crystal	space group	method	mean interatomic distance between phosphorus and its 6 nearest neighbouring atoms [Å]	mean interatomic distance between arsenic and its 6 nearest neighbouring atoms [Å]
ordered TaAs0.25P0.75	C2	PBEsol	2.532	2.561